Simulation summary

Crystal; Case; Functional; Remark; Result
gaseous Pt(PMe3)⁻; doublet, anion of: (trimethylphosphine)platinum; ωB97X-D3(BJ); more diffuse functions might bind the anion more; "Hirshfeld charge on Pt -0.83 e; Hirshfeld charge on the trimethylphosphine ligand -0.17 e; Hirshfeld atomic spin population of platinum 0.90; Hirshfeld spin density on the trimethylphosphine ligand 0.10"
gaseous Pt(CO)3(NH3)⁺; doublet, cation of: amminetricarbonylplatinum; ωB97X-D3(BJ); -; "Hirshfeld charge on Pt 0.33 e; Hirshfeld partial charge on each coordinated CO 0.11 e; Hirshfeld charge on the NH3 ligand 0.33 e; Hirshfeld atomic spin population of platinum 0.51; lowest spin population on any one carbonyl ligand from Hirshfeld analysis 0.13; maximum net Hirshfeld spin population (α − β) on one metal-bound CO 0.14"
gaseous PtF5⁺; triplet, cation of: platinum pentafluoride; ωB97X-D3(BJ); -; "Hirshfeld charge on Pt 1.24 e; lowest net atomic charge on F from Hirshfeld population analysis -0.10 e; most positive Hirshfeld charge on a single F atom 0.02 e; Hirshfeld atomic spin population of platinum 0.92; minimum Hirshfeld spin population on any F atom 0.07; highest fluorine atomic spin population (Hirshfeld) 0.30"
gaseous PtF⁺; triplet, cation of: platinum monofluoride; ωB97X-D3(BJ); a ground state's spin is unsure; "Hirshfeld charge on Pt 1.08 e; Hirshfeld charge on F -0.08 e; Hirshfeld atomic spin population of platinum 1.64; Hirshfeld atomic spin population of fluorine 0.36"